Calculated properties

Calculations on one Sn atom on free-standing monolayer 1H-WS2 with two neighbouring empty S columns with RPBE on r²SCAN+rVV10 geometries (remark: the same calculation in r2SCAN+rVV10 missed its lab check) yield an energy relative to the free atom (at the transition state for passing through) of 1.47 eV and an energy relative to an adatom on the pristine sheet (at the transition state for passing through) of 1.94 eV. With optB88-vdW//rev-vdW-DF2, we obtain for Cl adatom on Mo(110) precovered with 5.3 O atoms per nm² (surface cell area 1.12 nm²) (remark: the same calculation in rev-vdW-DF2 missed its lab check on clean surfaces) an adsorption energy (negative if bound) of -4.09 eV and a change in adsorption energy from the clean surface (positive if weaker) of 0.28 eV. Calculations on the gas-phase dissociative ionization e⁻ + Ta(NEt2) → Ta⁺ + NEt2 + 2 e⁻ with r²SCAN-D4//ωB97X-D3(BJ) (remark: not checked against measurements; an atom's spin-orbit lowering may be too small) yield a thermochemical threshold energy at 0 K of 10.90 eV. With ωB97M-V//ωB97X-D3(BJ), we obtain for the CH2CHCF2CF2 + F dissociation channel of the isolated C2F5CH=CH2 molecule (parent molecule: 3,3,4,4,4-pentafluoro-1-butene) (remark: not checked against measurements) a bond dissociation energy at 0 K of 5.40 eV.